Calculated properties

| Compound | Space group | System | Theory | Result | observed |
|---|---|---|---|---|---|
| 1T-PtSe2 | P-3m1 | -3% biaxial strain in the (0001) plane | rev-vdW-DF2 | density of states within about 0.2 eV of the Fermi level 0.131 states/eV per atom; energy relative to the unstrained cell 19.73 meV/atom; mean in-plane stress, positive in tension -4.824 GPa | - |
| TiNb2TaSi4 | Pmm2, orthorhombic | uniaxial strain ∥ [100]: +1% | GGA-PBE | density of states within about 0.2 eV of the Fermi level 0.463 states/eV per atom | - |
| Pt2CoNiSi4 | Pm | on the lattice of Pt2PdNiSi4 | LDA | density of states within about 0.2 eV of the Fermi level 0.312 states/eV per atom | - |
| ordered Ta0.5Nb0.5Ir | P4/mmm, tetragonal | (001) biaxial strain, ε = +1.6% | optB88-vdW | density of states within about 0.2 eV of the Fermi level 0.826 states/eV per atom; energy relative to the unstrained cell 10.57 meV/atom; mean in-plane stress, positive in tension 6.525 GPa | - |
| TaVSe5 | I4mm | at 3 GPa | PW91 | density of states within about 0.2 eV of the Fermi level 0.601 states/eV per atom; spin polarisation near the Fermi level 17.39 %; largest spin moment on one atom 0.456 μB | - |
| TiWCN | P3m1, trigonal | uniaxial strain ∥ [0001]: -1% | GGA-PBE | density of states within about 0.2 eV of the Fermi level 0.342 states/eV per atom; mean Fermi velocity 2.361 10⁵ m/s; spin polarisation near the Fermi level -8.24 %; largest spin moment on one atom 0.406 μB | - |
| PtCo3Sn2Si2 | Pm | - | r²SCAN | density of states within about 0.2 eV of the Fermi level 0.541 states/eV per atom | - |
| NbWS2Te2 | - | nanosheet, +1% equibiaxial in-plane strain | rVV10 | density of states within about 0.2 eV of the Fermi level 0.652 states/eV per atom | - |
| La2CoNiSe6 | R-3, rhombohedral | - | GGA-PBE | density of states within about 0.2 eV of the Fermi level 0.581 states/eV per atom; spin polarisation near the Fermi level -14.27 %; largest spin moment on one atom 0.414 μB | - |
| CoPt | Pm-3m | - | GGA-PBEsol | density of states within about 0.2 eV of the Fermi level 1.710 states/eV per atom; mean Fermi velocity 2.375 10⁵ m/s; spin polarisation near the Fermi level -86.41 %; largest spin moment on one atom 1.979 μB | CoPt (CuAuI type, P4/mmm): ordered moment 1.6 μB (for Co, atomically ordered) |
| MnFeCo2Ni4 | Pmm2, orthorhombic | - | GGA-PBEsol | density of states within about 0.2 eV of the Fermi level 1.061 states/eV per atom; spin polarisation near the Fermi level -5.81 %; largest spin moment on one atom 2.733 μB | - |
| TiSe | P63/mmc, hexagonal | - | GGA-PBEsol | density of states within about 0.2 eV of the Fermi level 0.557 states/eV per atom | - |
| GaSn3 | Fm-3m, cubic | under an applied pressure of 1.5 GPa | GGA-PBE | density of states within about 0.2 eV of the Fermi level 0.570 states/eV per atom | - |
| MoGe | P6/mmm | - | optB88-vdW | density of states within about 0.2 eV of the Fermi level 0.628 states/eV per atom | - |
| Ir2Pd | I4/mmm, tetragonal | -4.5% axial strain along [001] at fixed cross-section | GGA-PBE | density of states within about 0.2 eV of the Fermi level 1.189 states/eV per atom; energy relative to the unstrained cell 38.75 meV/atom; uniaxial stress, positive in tension -20.00 GPa | - |
| CrVS4 | Cmmm, orthorhombic | - | GGA-PBE | density of states within about 0.2 eV of the Fermi level 0.598 states/eV per atom; spin polarisation near the Fermi level 67.65 %; largest spin moment on one atom 2.327 μB | - |